First-principles data

At the GGA-PBEsol level, trigonal Ge11Sn (No. 156) shows a mean atomic volume of 24 A^3/atom.

According to PET-MAD-S 1.6 (machine-learned potential), trigonal Al6As5Sb (No. 156) (ε_biax = +0.5% in the (0001) plane) has a mean atomic volume of 24 A^3/atom.

According to r²SCAN+rVV10, monoclinic Ge4SSe2Te (No. 6) (+0.75% [100] uniaxial strain) has a mean atomic volume of 24 A^3/atom.

At the GGA-PBE level, Au2CuSn3 (P63/mcm) shows a mean atomic volume of 23 A^3/atom.

According to PET-OMat-S (machine-learned potential), Sr2NbSnO6 (P4/mmm) (at 6 GPa) has a mean atomic volume of 13 A^3/atom.

At the PBE+U level, rhombohedral Ba3MnO6Zn (No. 167) shows a mean atomic volume of 15 A^3/atom.

At the SevenNet-0 (machine-learned potential) level, La4BiSb3 (Pm-3m) shows a mean atomic volume of 36 A^3/atom.

According to PET-OMAD-S (machine-learned potential), trigonal GeO8Si3 (No. 143) (ε_biax = -2.4% in the (0001) plane) has a mean atomic volume of 16 A^3/atom.

According to GGA-PBEsol, rhombohedral As3SbW (No. 167) has a mean atomic volume of 21 A^3/atom.

At the DFT-LDA level, In2TeSe (R3m) shows a mean atomic volume of 31 A^3/atom.

At the rev-vdW-DF2 level, trigonal GaGe2SbTe5 (No. 156) (ε_biax = +1% in the (0001) plane) shows a mean atomic volume of 29 A^3/atom.

At the GGA-PBE level, tetragonal AgIn2KSe4 (No. 82) (at a pressure of 2 GPa) shows a mean atomic volume of 28 A^3/atom.